Calculated properties

formula, symmetry, theory, result, measured
ZnCu2GeO4, "Pc, No. 7", DFT-HSE06, computed least direct gap 1.34 eV, -
Cu3Au-type CdPt3, -, DFT-PBE, density 17.61 g/cm³; energy above competing phases 11 meV/atom; cohesive energy 4.52 eV/atom; states at Fermi level 1.08 per eV per atom, -
CaLaS2F, P4/nmm, DFT-r2SCAN, net magnetic moment 0.00 μB/atom, -
"Pd3Zn overlayer on Ir(111) (+0.5% strain, 240 °C)", -, RPBE harmonic vibrations, C-O stretch of atop CO 2049 cm⁻¹, -
Zr7N8, "Fm-3m, No. 225", r²SCAN+rVV10, volume 12.6 Å³/atom, -
PtPa (110) surface, "Pm-3m, No. 221", DFT-PBE, surface energy 1.12 J/m2, -
zinc-blende GaAs (311) surface, "F-43m, No. 216", r²SCAN+rVV10, surface energy 1.04 J/m2, "GaAs (F-43m): surface energy 0.76 J/m² ((110) face, fracture surface energy)"
ThCe2Na3, "P-3m1, No. 164", DFT-r2SCAN, density 4.68 g/cm³; energy above competing phases 91 meV/atom; cohesive energy 2.76 eV/atom; states at Fermi level 1.14 per eV per atom, -
In2BaSiTe6, "I422, No. 97", r²SCAN+rVV10, formation energy -0.66 eV/atom, -
LaPtIn, P-62m, DFT-r2SCAN, density 10.35 g/cm³; energy above competing phases -62 meV/atom; cohesive energy 5.11 eV/atom; states at Fermi level 0.79 per eV per atom, -
"Pd-on-Pd(100) growth (strain −2%, substrate temperature 560 K, deposition rate 5 ML/s)", -, VASP (PBE), terrace barrier 0.698 eV; log10 of the islands per cm² 12.30; seed left bare at 1 ML 20.9 %; atoms swapped into the seed 0.0 %, -
Σ5(310) grain boundary in iridium with segregated yttrium, -, DFT-PBE, boundary energy -0.505 J/m²; segregation energy -3.12 eV per solute; embrittling potency -0.041 eV per solute; segregation energy of the least bound solute -3.12 eV, -
defect chalcopyrite Ga2CdSe4, -, DFT-HSE06, computed least direct gap 2.44 eV, "smallest direct gap 2.41 eV (direct, optical absorption)"
Ga2BaSi2 (116) surface, "I4/mmm, No. 139", DFT-r2SCAN, surface energy 0.47 J/m2, -
"crystal of SnS grown at anion share 1 and a temperature of 700 °C, with sodium doping of 10^20 per cm³", -, our DFT code (r²SCAN), log10 of the holes per cm³ 20.45; log10 of the compensating charge per cm³ 15.64; supersaturation -0.263 eV, -
Ru2NaKAs2, "P4mm, No. 99", r²SCAN+rVV10, net magnetic moment 0.00 μB/atom, -
ThCr2Si2-type Co2PrSi2, "I4/mmm, No. 139", DFT-r2SCAN, density 6.66 g/cm³; energy above competing phases -83 meV/atom; states at Fermi level 0.50 per eV per atom, -
Cs3H2F4I, "Amm2, No. 38", r²SCAN+rVV10, density 4.29 g/cm³; energy above competing phases 22 meV/atom; cohesive energy 3.50 eV/atom, -
SrCsH3, "Pm-3m, No. 221", r²SCAN+rVV10, volume 22.5 Å³/atom, -
HgNaPO4, "Cmcm, No. 63", DFT-r2SCAN, formation energy -1.89 eV/atom, -
"InP: InP with 1 Mg, 1 P and 1 Zn added, and 2 In removed, in charge state −1, structure 1898fd", -, our DFT code (PBEsol), energy from the start 1.60 eV, -
"SiO2: α-quartz with 2 C, 1 O and 2 H added, structure 758097", -, our DFT code (PBEsol), energy from the start -7.78 eV, -
Ga2Cu, "Fm-3m, No. 225", DFT-r2SCAN, bulk modulus 92 GPa, -
"GaAs, doped with 10^17.4 cm⁻³ Zn, grown at 520 °C with anion share 0.5", -, VASP (PBEsol), log10 of the holes per cm³ 17.37; log10 of the solubility per cm³ 20.31; supersaturation -0.828 eV, -